Computed values

When orthorhombic SrPtZn (Pnma) is calculated with DFT (r2SCAN), the (ρλ)_max (worst transport axis) is 24.1 ×10⁻¹⁶ Ω m².
When monoclinic Ag₂Sn₂Te₃ (P2₁/c) is calculated with r²SCAN+rVV10, the (ρλ)_max (worst transport axis) is 331 ×10⁻¹⁶ Ω m².
When orthorhombic ScAgGa₄ (Immm) is calculated with DFT (r2SCAN), the (ρλ)_max (worst transport axis) is 17.8 ×10⁻¹⁶ Ω m².
We ran DFT (r2SCAN) on Hf2V3Al (R-3m) and found that its (ρλ)_max (worst transport axis) is 25.9 ×10⁻¹⁶ Ω m².